r2SCAN predicts that CaMgSi (space group #62) has an electron effective mass along the c axis of 0.35 mₑ, an electron mass parallel to the b-axis of 0.39 mₑ and an electron m* (∥ a) of 1.6 mₑ.